crystal; symmetry; theory; remark; energy of mixing from MoReS2Te2 and WReS2Te2 in the Cm structure [meV/atom]
MoWRe2S4Te4; Cm; r2SCAN+SOC; doubtful: it includes the strain energy of another functional's geometry; 0.217